| Compound | Space group | Theory | Result |
|---|---|---|---|
| CsRuH2Cl8 | C2/m, #12 | r²SCAN+rVV10 shifted to the HSE06 gap | refractive index at 589 nm for light polarized at 28° to a 1.73; index of refraction at 589 nm for light polarized 25° from the c-axis 2.56; index of refraction at 30° to the b-axis for a wavelength of 589 nm 2.81 |
| Cs2RuCl6 | Fm-3m, #225 | hybrid DFT (HSE06) | computed E_gap 1.74 eV |
| Ba2Nb6O15(TeO3)2 | C2/m, #12 | GW (G₀W₀@r²SCAN) | computed E_gap 3.90 eV |
| SrRh3Sb2 | C2/m, #12 | DFT (r2SCAN) | formation enthalpy -0.67 eV atom⁻¹ |
| TaNbC2 | R3m | DFT (r2SCAN) | average Bader volume of Ta 10.6 Å^3; average Bader volume of Nb 11.8 Å^3; average Bader volume of C 11.6 Å^3 |
| Cu5Ge | Cmmm, #65 | DFT (r2SCAN) | worst-axis resistivity scaling figure of merit ρ_0 × λ 9.05 ×10⁻¹⁶ Ω m² |
| Na5FeF8 | Cmmm, #65 | r²SCAN+U | V_zz(Fe) 2.41 ×10²¹ V/m²; asymmetry parameter of the electric field gradient at Fe 0.83 |
| ZnGa4Al4 | I4/mmm, #139 | DFT (r2SCAN) | reflectance (λ = 450 nm) 92 %; reflectance (λ = 550 nm) 92 %; reflectance (λ = 633 nm) 91 %; reflectance (λ = 650 nm) 91 % |
| ThPb3 | Pm-3m, #221 | DFT (r2SCAN) | interband ε_2 at 3 eV 13; interband ε_2 at 5 eV 9.5 |
| KEuGeSe4 | P2_1/m, #11 | r²SCAN+rVV10 | N(E_F) 0.58 per eV per atom |
| CoAm2(SO4)2(TeO3)2 | P-1 | hybrid DFT (HSE06) | largest sphere-integrated Am moment magnitude 5.46 Bohr magnetons; largest sphere-integrated Co moment magnitude 2.63 Bohr magnetons |
| RbCeAuS3 | Cmcm, #63 | r²SCAN+rVV10 | number of electrons in occupied 4p states per Rb atom 6.0; occupied Rb 4p band center relative to the valence band maximum -10.34 eV; number of electrons in occupied 5d states per Ce atom 2.2; number of electrons in occupied 4f states per Ce atom 1.1; occupied Ce 4f band center relative to the valence band maximum -0.79 eV; number of electrons in occupied 5d states per Au atom 9.5 |
| LiAcBiH | P3m1, #156 | DFT (r2SCAN) | cell volume per atom 22.1 Å³/atom |
| RhTi2Se4 | C2/m, #12 | DFT (r2SCAN) | absorption cross section per particle volume (C_abs/V) for a small sphere immersed in water, 400 to 700 nm 18 μm²/μm³; absorption cross section per particle volume (C_abs/V) for a small sphere immersed in water, 700 to 1350 nm 7.5 μm²/μm³ |
| TaCoSi | Pnma | DFT (r2SCAN) | modulus of the cobalt nuclear quadrupole coupling e²Qq/h 24.0 MHz; highest Co NQR frequency 5.12 MHz; V_zz(Si) 1.28 ×10²¹ V/m²; asymmetry parameter of the electric field gradient at Si 0.59 |
| Ag2(NH3)4SO4 | P-42_1c, #114 | r²SCAN+rVV10 | Pugh's ratio B/G 2.88; longitudinal wave speed c_L 4.00 km/s; S-wave velocity V_S 1.95 km/s; average elastic wave velocity v_m 2.19 km/s; Θ_D 307 K; minimal lattice thermal conductivity (k_min) 0.98 W/(m K) |